r2SCAN gives AsIn (space group #216) (tensile loading in the [100] direction, uniaxial stress state) a minimum In–As distance at maximum stress among atoms that are neighbors in the unstrained crystal of 2.84 Å and a longest In-As distance at maximum stress among pairs that are neighbours in the undeformed lattice of 2.84 Å.